Within r2SCAN+SOC, tetragonal Sn$_3$PbSe$_2$S$_2$ (space group P4/mmm, tetragonal) (remark: doubtful: the cell and its end members may not have kept one structure) is found to have a mixing energy relative to Sn$_3$PbSe$_4$ and Sn$_3$PbS$_4$ in the Pm$\bar{3}$m structure of 16.96 meV per atom.